{"compound": "intermediate of the gas-phase reaction Al(CH3CH(CH3)O)(CH3)2 + SiH(OSiH3)3 → Al(Si(OSiH3)3)(CH3)2 + CH3CH(CH3)OH", "system": "singlet, whose only reacting bonds are the old Al-O and the new H-O; second reactant: a molecular model of a hydride; surface modeled: silica", "method": "ωB97X-D3(BJ)", "d(Al–O) for the bond broken by the reaction [Å]": 1.91, "aluminum-oxygen bond order from Mayer analysis for the bond that the reaction breaks": 0.58, "d(H–Si) for the bond broken by the reaction [Å]": 2.22, "hydrogen-silicon bond order from Mayer analysis for the bond that the reaction breaks": 0.27, "d(Al–Si) for the bond formed by the reaction [Å]": 3.13, "Al-Si Mayer bond order (bond formed by the reaction)": 0.03}
{"compound": "post-reaction complex for the gas-phase ligand metathesis Hf(CH3O)4 + Al(CH3)3 → Hf(CH3O)3(CH3) + Al(CH3O)(CH3)2", "system": "spin-zero state", "method": "ωB97X-D3(BJ)", "d(Al–O) for the bond formed by the reaction [Å]": 1.83, "Al-O Mayer bond order (bond formed by the reaction)": 0.62}
{"compound": "the transition state of the gas-phase reaction Al(CH3CH(CH3)O)(CH3)2 + Si(NH2)4 → Al(NHSi(NH2)3)(CH3)2 + CH3CH(CH3)OH", "system": "singlet path; second reactant: a molecular model of an amino group; surface modeled: silicon nitride", "method": "ωB97X-D3(BJ)", "distance between the Al and O atoms of the bond being broken [Å]": 1.89, "bond order (Mayer) of the Al–O bond undergoing cleavage": 0.64, "distance between the H and N atoms of the bond being broken [Å]": 1.38, "bond order (Mayer) of the H–N bond undergoing cleavage": 0.35, "interatomic distance R(Al-N) of the incipient bond [Å]": 1.93, "Mayer bond order of the forming Al-N bond": 0.73}
{"compound": "gas-phase ligand exchange Al(CH3CH(CH3)O)(CH3)2 + AlH3 → AlH(CH3)2 + AlH2(CH3CH(CH3)O)", "method": "ωB97X-D3(BJ)", "length of the reacting Al–O bond in the first reactant [Å]": 1.70, "Mayer bond index for the Al-O bond that reacts in the first reactant": 1.14, "Hirshfeld partial charge on the Al atom of the first reactant [e]": 0.61, "Al–H bond length (reacting bond, second reactant) [Å]": 1.59, "Mayer bond order (MBO) of the reactive Al–H bond in the second reactant": 0.95, "Hirshfeld charge of the aluminum atom in the second reactant [e]": 0.49}
{"compound": "gas-phase protolysis Al(N(CH3)2)3 + HCOOH → Al(N(CH3)2)2(HCOO) + HN(CH3)2", "method": "ωB97X-D3(BJ)", "r(Al–O) for the bond formed in the first product [Å]": 1.94, "Mayer bond order (MBO) of the newly formed Al–O bond in the first product": 1.20, "q_Al (Hirshfeld, product 1) [e]": 0.56, "H-N bond length in the second product (bond formed by the reaction) [Å]": 1.01, "MBO(H–N) for the new bond in the second product": 0.98}
{"compound": "intermediate of the gas-phase ligand exchange Al(CH3CH(CH3)O)(CH3)2 + AlH3 → AlH(CH3)2 + AlH2(CH3CH(CH3)O)", "system": "singlet state, after bond formation but before bond cleavage", "method": "ωB97X-D3(BJ)", "d(Al–O) for the bond formed by the reaction [Å]": 1.83, "Al-O Mayer bond order (bond formed by the reaction)": 0.66}
{"compound": "the first intermediate in the aqueous cleavage of the Al-O bond of Al(OH)2(H2O)-OSi(OH)3 (a cluster model of a silicate of Al) by two HF", "system": "3 further explicit waters, etchant at 1 mol/L, its parts already together, a path on which the metal first binds the new group; at this point: with the bond whole and a new group other than water on the metal", "method": "B3LYP-D4/C-PCM", "Al–O distance to the leaving group [Å]": 1.745, "interatomic distance between Al and F in the new bond [Å]": 1.717, "bond angle between the newly attached and departing groups [°]": 123}
{"compound": "NiSi", "space_group": "Pnma", "system": "defect complex of Al_Si with off-centre O_Ni, MnP prototype, 96 atoms in the defect-free supercell", "method": "r²SCAN", "Al–O separation in the most stable configuration found [Å]": 1.85}